Computed values

F-43m BeTe(110) on P3221 SiO2(10-10) | r2SCAN+rVV10 with HSE06 band edges | barrier height for holes going from BeTe to SiO₂: 4.19 eV | barrier height for electrons going from SiO₂ to BeTe: -1.29 eV
MgTe/CdTe, coherently strained to (110)-oriented MgTe | HSE06 + spin-orbit coupling | barrier height for electrons going from MgTe to CdTe: -0.971 eV | barrier height for holes going from MgTe to CdTe: -0.775 eV | calculated band gap of MgTe: 3.01 eV | calculated band gap of CdTe: 1.26 eV